Compound	Space group	Case	Method	Remark	Result
Hf1 Se4 Ti1	Cmmm	pressurized to 6 GPa	DFT-PBEsol	-	average DOS within approximately ±0.2 eV of the Fermi level 0.171 states/eV per atom; enthalpy relative to the R-3m phase -27.81 meV/atom
Ti5Nb	Pmm2	-1% biaxial strain in the (001) plane	DFT-PBEsol	-	average DOS within approximately ±0.2 eV of the Fermi level 1.182 states/eV per atom; strain energy per atom 3.148 meV/atom; avg. in-plane stress (+ = tension) -2.413 GPa
CoNi3GeSi3	Pm	+1% biaxial strain in the (001) plane	DFT (r2SCAN)	doubtful: the average over energy may be far from the value at the Fermi level itself, and can even change the other way	average DOS within approximately ±0.2 eV of the Fermi level 0.266 states/eV per atom
Au1 Cd1 Lu6	Pm-3	pressurized to 4 GPa	DFT (r2SCAN)	-	average DOS within approximately ±0.2 eV of the Fermi level 0.862 states/eV per atom
Al1 B4 Nb1	Pmmm	ε_biax = -1.2% in the (100) plane	DFT (LDA)	-	average DOS within approximately ±0.2 eV of the Fermi level 0.219 states/eV per atom
C1 N1 Ti2	P4/mmm	-	DFT-PBEsol	-	average DOS within approximately ±0.2 eV of the Fermi level 0.308 states/eV per atom; mean magnitude of the group velocity on the Fermi surface 6.089 10⁵ m/s
In1 Ni2 Zr2	P4/mbm	-	DFT-PBEsol	-	average DOS within approximately ±0.2 eV of the Fermi level 0.622 states/eV per atom
Ge1 Pb3 Sn2	I-4m2	pressurized to 3 GPa	DFT-PBEsol	-	average DOS within approximately ±0.2 eV of the Fermi level 0.163 states/eV per atom